We ran HSE06 on Be on Ga's site next to Ca on Ga's site in wurtzite GaN (P63mc) (charge -1, spin 1/2, about C1 symmetry, nucleus: Ga with 4 N at 1.92 to 1.96 Å, 1.96 Å from the atom with the most spin) (remark: the isotropic part lacks core polarization) and found that its ⁶⁹Ga isotropic hyperfine coupling is -96.0 MHz and its dipolar hyperfine coupling T(⁶⁹Ga) (A∥ = A$_{iso}$ + 2T) is -1.34 MHz.